With rev-vdW-DF2, we obtain for Se₂S (No. 4) (-1.2% biaxial strain in the (001) plane) (remark: doubtful: it relaxed to a cell whose proportions differ from the given one's by over 8%) a directionally averaged hole effective mass (harmonic mean) of 0.591 m_e, an E_strain of 0.866 meV/atom and an average in-plane stress (tensile positive) of -0.374 GPa.

Calculations on Li₁₀Zn₄O₉ (No. 137) (+1% biaxial strain in the (001) plane) with SG4 yield a directionally averaged hole effective mass (harmonic mean) of 1.649 m_e.

With TASK, we obtain for MgAl2Se2Te2 (C2) (remark: doubtful) a directionally averaged hole effective mass (harmonic mean) of 0.906 m_e.

With DFT (r2SCAN), we obtain for ZnAs₂ (No. 33) a directionally averaged hole effective mass (harmonic mean) of 0.470 m_e. Experiment gives ZnAs2 (monoclinic, P21/c) a hole mass of 2.45 m_e.